Simulation summary

compound	method	remark	result
individual Mg adatom at the Hf(0001) B-step with triangular microfacets	transition-state theory on r²SCAN+rVV10 with PBEsol's prefactor	this method missed its lab check on barriers; the slab's magnetism may be an artefact	intralayer hop rate per path on the terrace, 25 °C 1.2e+10 s⁻¹; intralayer hop rate per path on the terrace, 100 °C 3.6e+10 s⁻¹; intralayer hop rate per path on the terrace, 250 °C 1.3e+11 s⁻¹
single Mo adatom at an A step (with a square microfacet) of Au(111)	transition-state theory on RPBE with r²SCAN+rVV10's prefactor	the same calculation in r2SCAN+rVV10 missed its lab check on barriers; the adatom is metastable, as it's lower once it enters or rearranges the surface	intralayer hop rate per path on the terrace, 25 °C 1.8e+10 s⁻¹; intralayer hop rate per path on the terrace, 100 °C 4.2e+10 s⁻¹
individual Mg adatom at the Rh(111) B-step with triangular microfacets	transition-state theory on r²SCAN+rVV10 with PBEsol's prefactor	this method missed its lab check on barriers; the slab's magnetism may be an artefact; only a scale, as the barrier is under 3 kT	intralayer hop rate per path on the terrace, 100 °C 1.4e+11 s⁻¹; intralayer hop rate per path on the terrace, 250 °C 3.3e+11 s⁻¹; intralayer hop rate per path on the terrace, 400 °C 5.2e+11 s⁻¹
individual Bi adatom at the Ir(111) B-step with triangular microfacets	transition-state theory on PBEsol with r²SCAN+rVV10's prefactor	the same calculation in r2SCAN+rVV10 missed its lab check on barriers	intralayer hop rate per path on the terrace, 25 °C 1.1e+08 s⁻¹; intralayer hop rate per path on the terrace, 100 °C 7.3e+08 s⁻¹; intralayer hop rate per path on the terrace, 250 °C 6.5e+09 s⁻¹; intralayer hop rate per path on the terrace, 400 °C 2.2e+10 s⁻¹